First-principles data

[MS-PBEl] SrMnTeO6 (P312, #149): enthalpy of formation = -1.88 eV atom⁻¹
[MS-B86bl] Co4RuNi (P-6m2, #187): enthalpy of formation = 0.08 eV atom⁻¹